We ran hybrid DFT (HSE06) on the V_O + 2F defect close to the orthorhombic HfO2(100)/amorphous SiO2 interface (0.7 Å from interface 1, on the orthorhombic HfO2 side) (remark: one site in one model) and found that its net spin moment (charge state +2) is 0.00 μB. We ran hybrid DFT (HSE06) on an O vacancy near the interface of amorphous Al2O3 on ZnO(11-20) (5.6 Å into the ZnO from interface 2, at a site bonded to 4 Zn) (remark: one site in one model) and found that its net spin moment (charge state +2) is 0.00 μB and its shortest distance across the vacancy, Zn-Zn (charge state +2) is 3.95 Å. We ran hybrid DFT (HSE06) on interstitial C near the interface of SiO2 on 4H-SiC(1-100) (5.1 Å into the amorphous SiO2 from interface 2, bonded to 1 O + 1 Si at charge +2, bonded to 1 O + 2 Si at charge -2) (remark: one site in one model; the defect moves or rebonds away from this site) and found that its net spin moment (charge state +2) is 0.00 μB, its length of the C atom's shortest bond, to O (charge state +2) is 1.108 Å and its intrinsic atomic orbital (IAO) charge of the C atom (charge state +2) is 0.36 e. We ran hybrid DFT (HSE06) on Zn on Si's site near the interface of amorphous SiO2 on amorphous InGaZnO4 (1.1 Å into the amorphous SiO2 from interface 1, at a site bonded to 4 O) (remark: one site in one model) and found that its net spin moment (charge state -2) is 0.00 μB, its length of the Zn atom's shortest bond, to O (charge state -2) is 1.889 Å and its intrinsic atomic orbital (IAO) charge of the Zn atom (charge state -2) is 1.53 e. When a Si dangling bond (backed by two O and one Si) with added S near the interface of SiO2 on Si(110) (1.4 Å into the amorphous SiO2 from interface 1) is calculated with hybrid DFT (HSE06) (remark: one site in one model; the passivant also bonds to other atoms), the net spin moment (charge state +1) is 0.00 μB, the length of the S atom's shortest bond, to Si (charge state +1) is 2.179 Å and the intrinsic atomic orbital (IAO) charge of the S atom (charge state +1) is -0.24 e. When an O vacancy near the interface of amorphous Al2O3 on monolayer WSe2 (distance to interface 1 = 1.7 Å, in a-Al2O3, Al coordination number 3) is calculated with HSE06+D3(BJ) (remark: one site in one model), the net spin moment (charge state 0) is 0.00 μB and the shortest distance across the vacancy, Al-Al (charge state 0) is 2.62 Å. We ran hybrid DFT (HSE06) on oxygen interstitial close to the amorphous Al2O3/amorphous InGaZn4O7 interface (z = 6.4 Å into a-InGaZn4O7 (z = 0 at interface 2), nearest bonded atoms 3 In at q = 0 and 3 In at q = -2) (remark: one site in one model; the defect moves or rebonds away from this site) and found that its net spin moment (charge state 0) is 0.00 μB, its length of the O atom's shortest bond, to In (charge state 0) is 2.060 Å and its intrinsic atomic orbital (IAO) charge of the O atom (charge state 0) is -0.89 e. When an O vacancy near the interface of HfO2/SiO2 on Si(001) (model 2) (depth 1.1 Å into a-HfO2 from the second SiO2–HfO2 interface (interface 3), mixed 2 Hf + 1 Si coordination) is calculated with hybrid DFT (HSE06) (remark: one site in one model), the net spin moment (charge state 0) is 0.00 μB and the shortest distance across the vacancy, Si-Hf (charge state 0) is 2.85 Å.